crystal & theory & remark & thermodynamic threshold (T = 0 K) [eV] \\
\hline
the gas-phase ion-pair formation e⁻ + CH2FCl → CHFCl⁺ + H⁻ + e⁻ & CCSD(T)//ωB97X-D3(BJ) & not checked against measurements & 11.90 \\